Computed values

DFT (LDA) gives tetragonal GaInCdSe<sub>4</sub> (space group I-4, tetragonal) a volume of 25.4 Å³ per atom.